Computed values

Within DFT (r2SCAN), Rb3RuO5 [No. 152] is found to have an electron effective mass of 14.00 m_0. Li2BaGeS4 [No. 121] was studied in DFT (r2SCAN), where its electron effective mass equals 0.46 m_0. C12H17NO3S [No. 2] was studied in r²SCAN+rVV10, where its electron effective mass equals 15.00 m_0. Gd3O4Cl [Cmcm] was studied in DFT (r2SCAN), where its electron effective mass equals 0.73 m_0. CsTlSiF6 [P312] was studied in DFT (r2SCAN), where its electron effective mass equals 1.10 m_0. Within DFT (r2SCAN), ZnHfTeO6 [No. 163] is found to have an electron effective mass of 0.42 m_0. Cs2AgGaF6 [Fm-3m] was studied in DFT (r2SCAN), where its electron effective mass equals 0.48 m_0. Within r²SCAN+rVV10, SbClF3 [No. 6] is found to have an electron effective mass of 0.87 m_0. RbHBrF [Cm] was studied in r²SCAN+rVV10, where its electron effective mass equals 0.41 m_0. Within r²SCAN+rVV10, C6H16Ag2Br4N2 [No. 14] is found to have an electron effective mass of 0.73 m_0. Within r²SCAN+rVV10, C4H8N4 [No. 14] is found to have an electron effective mass of 2.30 m_0. Within DFT (r2SCAN), Na3La2TiS6 [No. 12] is found to have an electron effective mass of 3.00 m_0. Within r²SCAN+rVV10, Cm4Po3S4 [No. 12] is found to have an electron effective mass of 0.32 m_0. Within r²SCAN+rVV10, C20H15Br2NO [P-1] is found to have an electron effective mass of 5.90 m_0. Na3Cr2MoO6 [C2/m] was studied in r²SCAN+U, where its electron effective mass equals 2.40 m_0. Within r²SCAN+rVV10, AsPoBr [No. 156] is found to have an electron effective mass of 0.16 m_0.